Task: estimate the r2SCAN result for WRe4Al4 (I4/mmm).
Answer: ΔEf -0.33 eV per atom

Task: estimate the r2SCAN result for LiTi2CO2 (P-3m1).
Answer: ΔEf -2.28 eV per atom

Task: estimate the r2SCAN+U result for cubic tin tungstate.
Answer: ΔEf -1.93 eV per atom
In experiments on SnWO4 (phase not stated), the formation enthalpy is -1163 kJ/mol (298 K).

Task: estimate the r2SCAN result for CaSnN2 (Fd-3m).
Answer: ΔEf -0.60 eV per atom